Computed values

4H-silicon carbide, Fᵢ-V_Si, 4H polytype, charge -2, spin 1/2, on the quasi-cubic site of Si, about Cs symmetry, nucleus: C with 3 Si at 1.77 Å, 3.55 Å from the atom with the most spin, mean of 2 alike by HSE06 hybrid DFT => smallest-magnitude principal value of the ¹³C hyperfine tensor 3.74 MHz, middle principal component of the carbon-13 HFC tensor (ordered by magnitude) 3.80 MHz, ¹³C hyperfine principal value A_zz (largest in magnitude) 19.5 MHz, core contribution to A_iso(¹³C) -5.76 MHz